Computed values

Q: What does PBEsol give for Si: silicon with 1 B and 1 P added, and 4 Si removed, structure 8fe38b?
A: The ΔE vs. initial structure is -0.66 eV.

Q: What does PBEsol give for HfO2: polar orthorhombic HfO2 with 1 Sr and 2 H added, and 1 Hf and 1 O removed, in charge state +1, structure d0305c?
A: The ΔE vs. initial structure is -1.00 eV.